First-principles data

[DFT-HSE06] hafnium oxide (HfO2) (Pca2_1), Cr_Hf, with the pure elements as reservoirs (remark: a hybrid suits this metal reservoir poorly; not checked against measurements): formation energy at the VBM for charge state -2 = 12.23 eV
[DFT-PBEsol] otherwise H-terminated Si(110), band of the bend of SiH bonded to three Si (the lower in wavenumber of 2 such; one mode per cell) at the reacting site before the step SiH3CH3(g) → SiH2CH3* + H* (at two bonded surface atoms (bare Si and bare Si)), 1.3 nm² cell: vibrational frequency in the harmonic approximation = 550 cm^-1
[r2SCAN+rVV10] scandium and tantalum co-doped tetragonal-phase Hf0.5Zr0.5O2 (P42/nmc), at 6.25% and 6.25% of cation sites, respectively, stress-free, one quasi-random Hf14Zr14Sc2Ta2O64 cell: ECN of Sc = 6.3, d_mean(Sc), bond length = 2.154 angstrom, ECN of Hf = 6.5, d_mean(Hf), bond length = 2.131 angstrom, ECN of Zr = 6.7, d_mean(Zr), bond length = 2.151 angstrom
[optB88-vdW//rev-vdW-DF2] decomposition of surface-bound CH2C(CH)CH to CH2CCH* and CH* on Ru/Si-terminated CsCl-type RuSi (110) (remark: not checked against measurements): reaction energy relative to isolated adsorbed species, without coadsorbate interactions = 0.13 eV
[r2SCAN+rVV10//rev-vdW-DF2] the reaction HCOOH* → HCO* + OH* on Ni(111) (remark: not checked against measurements): reaction energy relative to isolated adsorbed species, without coadsorbate interactions = -0.48 eV
[a collision-limit estimate on PBE0-D3(BJ)] gas-phase reaction Ge(NEtMe)2 → Ge(NEtMe) + NEtMe (remark: not checked against measurements): common logarithm of an upper bound on the high-pressure-limit rate constant in s⁻¹ at 200 °C = -9.3, common logarithm of an upper bound on the high-pressure-limit rate constant in s⁻¹ at 300 °C = -4.0, common logarithm of an upper bound on the high-pressure-limit rate constant in s⁻¹ at 400 °C = -0.4
[rev-vdW-DF2] carbon-depositing step CH3C(C)O* → CH3CO* + C* on the (0001) face of cobalt (remark: not checked against measurements): reaction energy relative to isolated adsorbed species, without coadsorbate interactions = 0.34 eV
[B3LYP-D4/C-PCM] the first intermediate in the aqueous cleavage of the Si-O bond of Si(OH)F2-OSiH3 (a cluster model of SiO2) by HO2⁻ (keeping its O-O bond), 3 further explicit waters, etchant at 1 mol/L, associative path; at this point: adduct: internuclear distance of the scissile Si–O bond to the leaving group = 1.682 angstrom
[DFT-r2SCAN] amorphous indium gallium zinc oxide with an atomic ratio of In:Ga:Zn = 5:1:6, In atom (neighbours O at 2.05, 2.05 and 2.14 Å; nearest metal Zn at 3.34 Å; 1.96 Å from the defect) with the most spin in its sphere at an O vacancy holding one H (charge 0; as H on metal; the missing O was bonded to 2 In and 2 Zn; nearest metals In at 2.0 Å, Zn at 2.0 Å, In at 2.2 Å, Zn at 2.7 Å and Ga at 3.6 Å) (remark: not checked against measurements; a learned potential made the glass; this method's Ga and In couplings were 30 to 70% too small in two measured radicals; the isotropic part lacks core polarization; this form is never the stable one in HSE06): isotropic ¹¹⁵In HFCC = 4655 MHz, weakest principal hyperfine coupling to the indium-115 nucleus = 4538 MHz, principal ¹¹⁵In hyperfine coupling constant of intermediate magnitude = 4541 MHz, largest-magnitude eigenvalue of the In-115 hyperfine matrix = 4885 MHz
[RPBE on r2SCAN geometries] amorphous TaC with one Ta atom replaced by Ti, mean over sites (remark: not checked against measurements; a learned potential made the glass): substitution energy with bulk Ti and bulk Ta as reference states = -0.47 eV
[LAK on r2SCAN geometries] ZnO:Nb (P63mc, [Nb] = 2.6×10²¹ cm⁻³, 6.25% of Zn sites), periodic array of neutral dopants, at the undoped r2SCAN lattice, no spin-orbit coupling (remark: not checked against measurements; the Fermi level is uncertain): Fermi energy EF above the conduction-band minimum (CBM) = 1.658 eV
[DFT-r2SCAN] a-InGaO (In:Ga = 1:5), O atom (bonded to 1 In and 3 Ga at 1.86 to 2.32 Å), defect-free, quenched sample 2 (remark: such values missed their lab check; a learned potential made the glass): electric quadrupole coupling constant C_Q of the O-17 nucleus = -2.68 MHz, asymmetry parameter of the nuclear quadrupole interaction = 0.55